Computed values

When orthorhombic CsNpTaO6 (space group Imma) is calculated with HSE06, the calculated minimum vertical gap between the valence and conduction bands is 3.43 eV.
When orthorhombic SrAg3F6 (space group Cmmm) is calculated with r2SCAN, the calculated minimum vertical gap between the valence and conduction bands is 0.40 eV.
When IrPSeS3 (space group C2/m) is calculated with HSE06, the calculated minimum vertical gap between the valence and conduction bands is 2.47 eV, the calculated band gap with SOC is 2.34 eV and the calculated minimum direct band gap with spin-orbit coupling is 2.43 eV.
We ran HSE06 on Ba3LaZnWReO12 (space group R3m) and found that its calculated minimum vertical gap between the valence and conduction bands is 3.65 eV, its calculated band gap with SOC is 3.53 eV and its calculated minimum direct band gap with spin-orbit coupling is 3.59 eV.
We ran HSE06 on K3Y3NpSe8 (space group R-3m) and found that its calculated minimum vertical gap between the valence and conduction bands is 2.52 eV.
We ran r2SCAN+rVV10 on triclinic AgRuH2Cl8 (space group P-1) and found that its calculated minimum vertical gap between the valence and conduction bands is 0.26 eV.
When monoclinic K2U2VSe6 (space group C2/m) is calculated with HSE06, the calculated minimum vertical gap between the valence and conduction bands is 1.85 eV.
When Ca2CrVO7 (space group Cm) is calculated with HSE06, the calculated minimum vertical gap between the valence and conduction bands is 2.37 eV.
We ran HSE06 on C16H18O4 (space group P21/c) and found that its calculated minimum vertical gap between the valence and conduction bands is 4.39 eV and its calculated band gap with SOC is 4.39 eV.
When monoclinic Rb2CaUTe4 (space group P2/m) is calculated with HSE06, the calculated minimum vertical gap between the valence and conduction bands is 1.81 eV.
We ran HSE06 on triclinic LiAg2CuCl6 (space group P1) and found that its calculated minimum vertical gap between the valence and conduction bands is 0.97 eV.
When orthorhombic RbTmMgTe3 (space group Cmcm) is calculated with HSE06 (remark: 4f levels left out), the calculated minimum vertical gap between the valence and conduction bands is 2.47 eV, the calculated band gap with SOC is 2.12 eV and the calculated minimum direct band gap with spin-orbit coupling is 2.21 eV.
We ran r2SCAN on RaZnAsF (space group P4/nmm) and found that its calculated minimum vertical gap between the valence and conduction bands is 0.45 eV and its calculated band gap with SOC is 0.32 eV.
When triclinic ZnFe2V3O11 (space group P-1) is calculated with HSE06, the calculated minimum vertical gap between the valence and conduction bands is 1.12 eV.
When orthorhombic LiNd4AuO8 (space group Cmmm) is calculated with HSE06 (remark: 4f levels left out), the calculated minimum vertical gap between the valence and conduction bands is 3.46 eV, the calculated band gap with SOC is 3.46 eV and the calculated minimum direct band gap with spin-orbit coupling is 3.46 eV.
When Cs3Hf2P5S18 (space group Cc) is calculated with HSE06, the calculated minimum vertical gap between the valence and conduction bands is 3.18 eV, the calculated band gap with SOC is 3.16 eV and the calculated minimum direct band gap with spin-orbit coupling is 3.18 eV.
When triclinic Cs2V2O(PO4)2 (space group P-1) is calculated with r2SCAN+U, the calculated minimum vertical gap between the valence and conduction bands is 2.38 eV.
We ran HSE06 on monoclinic Cu2UO2(AsO4)2 (space group C2/m) and found that its calculated minimum vertical gap between the valence and conduction bands is 4.09 eV and its calculated band gap with SOC is 3.93 eV.
When C12H21ClN2O (space group P-1) is calculated with HSE06, the calculated minimum vertical gap between the valence and conduction bands is 5.08 eV and the calculated band gap with SOC is 5.06 eV.
We ran HSE06 on monoclinic K3CaCr2O8H (space group C2/m) and found that its calculated minimum vertical gap between the valence and conduction bands is 2.47 eV.
We ran HSE06 on InUBr6 (space group R-3) and found that its calculated minimum vertical gap between the valence and conduction bands is 1.85 eV.
We ran HSE06 on trigonal CsAgTiCl6 (space group P312) and found that its calculated minimum vertical gap between the valence and conduction bands is 2.52 eV and its calculated band gap with SOC is 2.48 eV.
We ran r2SCAN+U on monoclinic Sn2VF6 (space group C2/c) and found that its calculated minimum vertical gap between the valence and conduction bands is 1.87 eV and its calculated band gap with SOC is 1.80 eV.
We ran HSE06 on KDy(CO3)2 (space group C2/c) (remark: 4f levels left out) and found that its calculated minimum vertical gap between the valence and conduction bands is 6.24 eV.